trigonal Ge₂As₂Se₅ in P3̄m1, No. 164, hole transport by HSE06 with spin–orbit coupling => Seebeck coefficient S at T = 600 K and doping concentration 1e+18 cm⁻³ 585 μV K⁻¹, Seebeck coefficient S at T = 600 K and doping concentration 1e+19 cm⁻³ 417 μV K⁻¹, Seebeck coefficient S at T = 600 K and doping concentration 1e+20 cm⁻³ 231 μV K⁻¹, Seebeck coefficient S at T = 600 K and doping concentration 1e+21 cm⁻³ 98 μV K⁻¹
tetragonal ordered Mg₀.₅Hg₀.₅SiP₂ in I4̄, No. 82 by r²SCAN => temperature derivative of the conduction band minimum energy at room temperature without thermal expansion -0.21 meV/K, zero-point shift ΔE_CBM excluding lattice expansion -42 meV, phonon-induced CBM shift at room temperature in a fixed cell -85 meV
trigonal MgBe₂N₂ in P3̄m1, No. 164, n-type carriers by HSE06 with spin–orbit coupling => Seebeck coefficient S at T = 600 K and doping concentration 1e+18 cm⁻³ -650 μV K⁻¹, Seebeck coefficient S at T = 600 K and doping concentration 1e+19 cm⁻³ -452 μV K⁻¹, Seebeck coefficient S at T = 600 K and doping concentration 1e+20 cm⁻³ -256 μV K⁻¹, Seebeck coefficient S at T = 600 K and doping concentration 1e+21 cm⁻³ -85 μV K⁻¹
rhombohedral CaInF₃ in R3m, No. 160 by r²SCAN (remark: signs depend on the cell's orientation) => d15 0.1 pC/N, d22 12.4 pC/N, d31 -14.5 pC/N, d33 56.7 pC/N
tetragonal ScCoAl₅ in P4/mmm, No. 123, temperature: 600 K by r²SCAN => frequency at 50% cumulative lattice thermal conductivity 113 cm^-1, frequency at 90% cumulative lattice thermal conductivity 250 cm^-1
rhombohedral SrBi₂O₄ in R3̄m, No. 166 by r2SCAN and r2SCAN+rVV10 => maximum polar-mode LO frequency ωLO 696 cm^-1
triclinic BaAg₂SnTeS₃ in P1, No. 1 by r2SCAN and r2SCAN+rVV10 (remark: signs depend on the cell's orientation) => linear electrooptic coefficient r53 (electronic only) -0.77 pm/V, linear electrooptic coefficient r43 (electronic only) -1.41 pm/V, linear electrooptic coefficient r13 (electronic only) 0.81 pm/V, linear electrooptic coefficient r23 (electronic only) -1.60 pm/V, linear electrooptic coefficient r33 (electronic only) 0.51 pm/V, linear electrooptic coefficient r62 (electronic only) -1.01 pm/V
MgCdTe2 in P3m1 by r2SCAN with spin–orbit coupling (remark: The undoped crystal's own electrons and holes change the coefficient by 10 μV/K or more up to 10¹⁸ per cm³ at 900 K, and the second set's often at heavier doping and lower temperature too. Those values hang on the gap, and on giving electrons and holes the same relaxation time. r2SCAN usually makes a gap too narrow. HSE06 gives these bands a gap of 1.52 eV) => thermoelectric power of the undoped crystal parallel to the a axis at 600 K -776 μV K⁻¹, thermoelectric power of the undoped crystal parallel to the a axis at 900 K -533 μV K⁻¹, thermoelectric power of the undoped crystal parallel to the c axis at 600 K -223 μV K⁻¹, thermoelectric power of the undoped crystal parallel to the c axis at 900 K -152 μV K⁻¹
tetragonal RhCu₈ in I4/mmm, No. 139 by r²SCAN => electron-phonon resistivity at 300 K 4.5 uOhm cm
6H-perovskite Ba₃CoSb₂O₉, temperature: 300 K by r2SCAN+U => frequency at 50% cumulative lattice thermal conductivity 68 cm^-1, frequency at 90% cumulative lattice thermal conductivity 336 cm^-1
orthorhombic La₂MnO₂Se₂ in Cmc2₁, No. 36 by r2SCAN and HSE06 => maximum polar-mode LO frequency ωLO 552 cm^-1
triclinic NaNd(SO₄)₂ in P1̄, No. 2 by r²SCAN => S a-axis RMS displacement at 298 K 0.079 Å, rms displacement of S along the b axis at 298 K 0.082 Å, rms vibrational amplitude of sulfur in the c direction at 298 K 0.086 Å, O a-axis RMS displacement at 298 K 0.105 Å, rms displacement of O along the b axis at 298 K 0.112 Å, rms vibrational amplitude of oxygen in the c direction at 298 K 0.116 Å
orthorhombic Ca(NH₃)₂(BH₄)₂ (calcium borohydride diammoniate) in Pbcn, No. 60 by r2SCAN+rVV10 => average frequency weighted by the Ca partial VDOS 173 cm^-1, average frequency weighted by the B partial VDOS 570 cm^-1, average frequency weighted by the N partial VDOS 503 cm^-1, average frequency weighted by the H partial VDOS 1461 cm^-1
La(SH)3 in P63/m by r²SCAN => average on-site IFC (La) 124 N/m, average on-site IFC (H) 146 N/m, average on-site IFC (S) 200 N/m
monoclinic La₂OS₂ in P2₁/c, No. 14, temperature: 600 K by r²SCAN => lattice thermal conductivity (kL) 1.7 W/m·K, isotope-pure lattice thermal conductivity (LTC) 1.7 W/m·K, lattice contribution to the thermal conductivity with 100 nm grains 1.4 W/m·K, thermal diffusivity due to phonons 0.99 mm²/s, isochoric heat capacity per unit volume 1.77 MJ/(m³ K), heat-capacity-weighted mean anharmonic linewidth relative to frequency (%) 4.4
triclinic MgGaAlTe₃Se in P1, No. 1 by r2SCAN+rVV10 => average frequency weighted by the Mg partial VDOS 229 cm^-1, average frequency weighted by the Ga partial VDOS 165 cm^-1, average frequency weighted by the Al partial VDOS 289 cm^-1, average frequency weighted by the Te partial VDOS 103 cm^-1, average frequency weighted by the Se partial VDOS 138 cm^-1
half-Heusler ScNiSb by r²SCAN => highest lattice vibrational frequency 269 cm^-1, maximum ωLO(Γ) 265 cm^-1, average phonon frequency ⟨ω⟩ 184 cm^-1, Debye temperature from the mean phonon frequency 353 K, largest phonon band gap 22 cm^-1, energy of zero-point lattice vibrations 34.3 meV per atom
orthorhombic Li₂Si₃O₇ (lithium trisilicate) in Pbcm, No. 57, temperature: 600 K by r²SCAN => phonon thermal conductivity along the a axis 2.3 W/m·K, lattice thermal conductivity along the b axis 3.0 W/m·K, LTC along the c-axis 2.8 W/m·K
Na3As-type lithium phosphide, temperature: 300 K by r²SCAN => frequency at 50% cumulative lattice thermal conductivity 104 cm^-1, frequency at 90% cumulative lattice thermal conductivity 230 cm^-1
orthorhombic LaGd₃O₄Cl₄ in Amm2, No. 38 by r²SCAN => E_form -3.40 eV atom⁻¹
monoclinic Zn₂Sn₃O₈ in C2/m, No. 12, hole transport by HSE06 with spin–orbit coupling => Seebeck coefficient S at T = 900 K and doping concentration 1e+18 cm⁻³ 856 μV K⁻¹, Seebeck coefficient S at T = 900 K and doping concentration 1e+19 cm⁻³ 658 μV K⁻¹, Seebeck coefficient S at T = 900 K and doping concentration 1e+20 cm⁻³ 460 μV K⁻¹, Seebeck coefficient S at T = 900 K and doping concentration 1e+21 cm⁻³ 262 μV K⁻¹
wurtzite aluminum phosphide by r²SCAN => maximum thickness-shear electromechanical coupling coefficient k² 0.1 %, largest effective transverse piezoelectric coefficient of a clamped film 0.09 C m⁻², (e31,f²/ε)_max 0.1 GPa
rhombohedral CuGaF₆ in R3̄, No. 148 by r2SCAN and HSE06 => static k value 6.6
hexagonal YbGa₂ in P6₃/mmc, No. 194 by r2SCAN with spin–orbit coupling (remark: The undoped crystal's own electrons and holes change the coefficient by 10 μV/K or more up to 10²¹ per cm³ at 300 K, up to 10²¹ at 600 K and up to 10²¹ at 900 K, and the second set's often at heavier doping and lower temperature too. Those values, of which some even have their sign reversed, hang on the overlap, and on giving electrons and holes the same relaxation time. r2SCAN can close a real gap) => thermoelectric power of the undoped crystal at room temperature with density-of-states scattering -93 μV K⁻¹, thermoelectric power of the undoped crystal at 600 K with density-of-states scattering -91 μV K⁻¹, thermoelectric power of the undoped crystal at 900 K with density-of-states scattering -66 μV K⁻¹